Calculated properties

At the GLLB-SC level, beta-Pb3P2O8 in No. 166 shows a theoretical direct gap E_g,dir of 5.942 eV.

According to DFT (PBEsol), CoCuAl2 in No. 123 (remark: doubtful) has a cell parameter a of 2.855 Å.